| Formula | Space group | System | Functional | Result |
|---|---|---|---|---|
| Ti2MoNi9 | P4/mmm, No. 123 | - | v2-sregTM | electronic DOS in a window of about ±0.4 eV centered on the Fermi energy 1.102 states/eV per atom |
| CuAlSe2 (copper aluminum diselenide) | P4_2/m, No. 84 | cadmium-for-copper substitution, 1 in every 8 substituted | MACE-MPA-0 (machine-learned potential) | substitution energy E_sub -0.1 eV |